Computed values

Cd4Se3Te (space group No. 8) / DFT-PBEsol / atomic volume: 30 Å³/atom
Sc2OsNi (space group No. 123) / hybrid DFT (HSE06) / atomic volume: 16 Å³/atom
Fe6AlGe (space group No. 187), AFM, alternating (0001) planes / DFT (r2SCAN) / atomic volume: 12 Å³/atom
Mg2GaBiO6 (space group R3) / hybrid DFT (HSE06) / atomic volume: 11 Å³/atom